Crystal; Space group; Case; Functional; Calculated band gap [eV]
CaPbHf2O6; P4mm; -; PBE0@PBE; 5.00
InGaAl2P4; P3m1; +3% biaxial strain in the (0001) plane; GW (G0W0@PBE); 1.53